m-HfO2, complex formed by niobium substituting for hafnium and strontium substituting for hafnium, charge -2, spin 1/2, about C1 symmetry, nucleus: O with 1 Nb at 2.04 Å and 2 Hf at 2.06 to 2.12 Å, 2.04 Å from the atom with the most spin | DD-PBE0 on HSE06 geometries (remark: the sign means little, as η is near 1) | quadrupole coupling eQVzz/h of ¹⁷O: 1.73 MHz